First-principles data

A neutral Ag-on-S antisite defect (Ag_{S}) in NaAg₃HfS₄ in No. 215 (36-atom cell, chemical potentials of the pure elements) was studied in AM05 (remark: doubtful: it includes the strain energy of another functional's geometry), where its E_form equals 4.43 eV. A neutral Fe-on-Hf antisite in Hf4FeIr3 in I4/mmm (32-atom cell, from the pure elements) was studied in PET-OMat-S (machine-learned potential), where its E_form equals 1.75 eV.